{"formula": "low-density amorphous InGaZnO4 (4.75 g/cm³)", "case": "O atom (bonded to 1 In and 2 Zn; 3.16 Å from the defect) at interstitial H (charge -1; as H on metal; nearest metals Zn at 1.7 Å, In at 2.2 Å, In at 2.2 Å, Ga at 2.9 Å and In at 3.3 Å)", "xc": "r2SCAN", "remark": "not checked against measurements; a learned potential made the glass; usually not the lowest form at this charge; includes a lasting rearrangement of the glass; without the cell's charged background, about 0.2 eV higher per unit of positive charge; with the core hole its sign may differ", "initial-state ΔBE(O 1s) vs. the O mean in the defect-free film [eV]": -0.49, "initial-state ΔBE(O 1s) vs. the same atom without the defect [eV]": -0.21}
{"formula": "non-crystalline Ga2O3", "case": "O atom (bonded to 3 Ga; 3.26 Å from the defect) at an O vacancy (charge +2; the missing O was bonded to 3 Ga; nearest metals Ga at 2.4 Å, Ga at 2.4 Å, Ga at 3.0 Å, Ga at 3.2 Å and Ga at 3.5 Å)", "xc": "r2SCAN", "remark": "not checked against measurements; a learned potential made the glass; includes a lasting rearrangement of the glass; without the cell's charged background, about 0.2 eV higher per unit of positive charge; with the core hole its sign may differ", "initial-state ΔBE(O 1s) vs. the O mean in the defect-free film [eV]": -0.13, "initial-state ΔBE(O 1s) vs. the same atom without the defect [eV]": 0.23}
{"formula": "a-InGaZnO (In:Ga:Zn = 4:2:3)", "case": "O atom (bonded to 2 In and 1 Ga; 3.44 Å from the defect) at an O vacancy holding one H (charge -1; as H on metal; the missing O was bonded to 2 In and 1 Ga; nearest metals Ga at 1.7 Å, In at 2.1 Å, Zn at 2.7 Å, In at 3.4 Å and Zn at 3.5 Å)", "xc": "r2SCAN", "remark": "not checked against measurements; a learned potential made the glass; it may ionize in a larger cell; metals trap two of the electrons, and in HSE06 such forms are almost never as stable as charge +1; includes a lasting rearrangement of the glass; without the cell's charged background, about 0.2 eV higher per unit of positive charge; with the core hole its sign may differ", "initial-state ΔBE(O 1s) vs. the O mean in the defect-free film [eV]": -0.39, "initial-state ΔBE(O 1s) vs. the same atom without the defect [eV]": -0.04}
{"formula": "non-crystalline In-Zn oxide of metal composition In:Zn = 1:5", "case": "O atom (bonded to 1 In and 3 Zn; 2.86 Å from the defect) at an O vacancy holding one H (charge +1; as H on metal; the missing O was bonded to 4 Zn; nearest metals Zn at 2.0 Å, Zn at 2.1 Å, Zn at 2.2 Å, Zn at 2.6 Å and Zn at 3.6 Å)", "xc": "r2SCAN", "remark": "not checked against measurements; a learned potential made the glass; includes a lasting rearrangement of the glass; without the cell's charged background, about 0.2 eV higher per unit of positive charge; with the core hole its sign may differ", "initial-state ΔBE(O 1s) vs. the O mean in the defect-free film [eV]": 0.20, "initial-state ΔBE(O 1s) vs. the same atom without the defect [eV]": 0.19}
{"formula": "a-InGaZnO (In:Ga:Zn = 1:3:2)", "case": "O atom (bonded to 1 In and 2 Zn; to 1 In and 3 Zn without the defect; 3.30 Å from the defect) at an O vacancy (charge +2; the missing O was bonded to 2 In and 1 Ga; nearest metals Ga at 2.0 Å, Ga at 2.4 Å, In at 2.4 Å, In at 3.0 Å and Ga at 3.0 Å)", "xc": "r2SCAN", "remark": "not checked against measurements; a learned potential made the glass; includes a lasting rearrangement of the glass; without the cell's charged background, about 0.2 eV higher per unit of positive charge; with the core hole its sign may differ", "initial-state ΔBE(O 1s) vs. the O mean in the defect-free film [eV]": -0.47, "initial-state ΔBE(O 1s) vs. the same atom without the defect [eV]": -0.25}
{"formula": "a-InGaZnO (In:Ga:Zn = 1:1:4)", "case": "O atom (bonded to 1 In, 1 Ga and 2 Zn; 3.24 Å from the defect) at interstitial H (charge +1; as a hydroxyl; nearest metals Zn at 2.3 Å, Ga at 2.4 Å, Ga at 2.7 Å, Zn at 2.8 Å and Zn at 3.2 Å)", "xc": "r2SCAN", "remark": "not checked against measurements; a learned potential made the glass; includes a lasting rearrangement of the glass; without the cell's charged background, about 0.2 eV higher per unit of positive charge; with the core hole its sign may differ", "initial-state ΔBE(O 1s) vs. the O mean in the defect-free film [eV]": 0.26, "initial-state ΔBE(O 1s) vs. the same atom without the defect [eV]": 0.15}
{"formula": "a-InGaZnO (In:Ga:Zn = 2:1:1)", "case": "O atom (bonded to 1 In and 2 Zn; to 2 In and 2 Zn without the defect; 3.18 Å from the defect) at an O vacancy (charge 0; the missing O was bonded to 2 In and 2 Zn; nearest metals In at 1.3 Å, In at 1.8 Å, Zn at 2.3 Å, Zn at 2.7 Å and Ga at 3.5 Å)", "xc": "r2SCAN", "remark": "not checked against measurements; a learned potential made the glass; includes a lasting rearrangement of the glass; with the core hole its sign may differ", "initial-state ΔBE(O 1s) vs. the O mean in the defect-free film [eV]": -0.04, "initial-state ΔBE(O 1s) vs. the same atom without the defect [eV]": -0.27}
{"formula": "non-crystalline In-Zn oxide of metal composition In:Zn = 1:3", "case": "O atom (bonded to 1 In and 3 Zn; 3.41 Å from the defect) at an O vacancy (charge +2; the missing O was bonded to 4 Zn; nearest metals Zn at 2.4 Å, Zn at 2.5 Å, Zn at 2.6 Å, Zn at 2.6 Å and Zn at 3.3 Å)", "xc": "r2SCAN", "remark": "not checked against measurements; a learned potential made the glass; includes a lasting rearrangement of the glass; without the cell's charged background, about 0.2 eV higher per unit of positive charge; with the core hole its sign may differ", "initial-state ΔBE(O 1s) vs. the O mean in the defect-free film [eV]": 0.20, "initial-state ΔBE(O 1s) vs. the same atom without the defect [eV]": 0.03}